Simulation summary

LaSc3O6 in R-3 by MACE-MPA-0 (machine-learned potential) → ΔE_f -3.5 eV/atom
Ag2TlNbO4 in I-42m by SCAN (remark: doubtful: it relaxed to a cell whose proportions differ from the given one's by over 8%) → ΔE_f -1.4 eV/atom
Lu3CuO6 in P-1, ε = +3% along [010], all other strain components zero by PBEsol → electron band mass 1.83 m₀
NaIn2LaP2 in P-3m1, in the unit cell of NaLi2LaP2 by LDA → density of states within about 0.2 eV of the Fermi energy 0.397 states/eV per atom